{"compound": "monoclinic cesium aluminum telluride CsAlTe2", "space_group": "C2/c", "system": "(001) slab, 11.9 Å film", "method": "HSE06", "ionization energy [eV]": 5.4}
{"compound": "rhombohedral indium selenide In3Se", "space_group": "R-3m", "system": "(10-10) slab, 4.5 Å film", "method": "HSE06", "computed band gap [eV]": 0.0}
{"compound": "ZrTi6SnSi3", "space_group": "R3m", "method": "r2SCAN", "density [g/cm³]": 5.235, "mean distance to the nearest neighbour [Å]": 2.670, "lattice constant a [Å]": 5.491, "lattice constant c [Å]": 21.19, "mean distance from Sn to its 10 nearest neighbours [Å]": 2.953, "mean distance from Si to its 10 nearest neighbours [Å]": 2.791}
{"compound": "NaCl-type PuTe", "system": "(110) slab, 4.3 Å film", "method": "mBEEF", "computed band gap [eV]": 0.0}
{"compound": "orthorhombic titanium ruthenium phosphide TiRu3P2", "space_group": "Pmc2_1", "system": "neutral Ru-on-P antisite defect (next to 8 Ru and 1 Ti), 24-atom cell", "method": "HISS", "density of states within about 0.4 eV of the Fermi level [states/eV per atom]": 0.253}
{"compound": "monoclinic lanthanum copper selenide La6CuSe5", "space_group": "C2/m", "system": "(010) slab, 12.7 Å film", "method": "PET-OMat-S (machine-learned potential)", "surface energy [J/m²]": 0.8}
{"compound": "monoclinic Rb4ZnCdPbSn", "space_group": "Cm", "method": "vdW-DF-cx", "energy of mixing from Rb4Zn2PbSn and Rb4Cd2PbSn in the Amm2 structure [meV/atom]": 2.588}
{"compound": "SiSnBi", "space_group": "Cm", "method": "LDA", "volume [Å³ per atom]": 24}